Computed values

compound & symmetry & method & result \\
\hline
AgNbO$_{3}$ & R3c & PBEsol & highest Γ-point phonon frequency of the simulation cell 866.0 cm-1 \\
NbWO5 & Amm2 & SevenNet-l3i5 (machine-learned potential) & highest Γ-point phonon frequency of the simulation cell 817.1 cm-1 \\
MgTiO$_{3}$ & I4/mcm & PBE & highest Γ-point phonon frequency of the simulation cell 859.1 cm-1 \\
Tl2InSbS4 & P-42c & LDA & highest Γ-point phonon frequency of the simulation cell 327.2 cm-1; ΔE vs. I$\bar{4}$2m order 0.284 meV per atom \\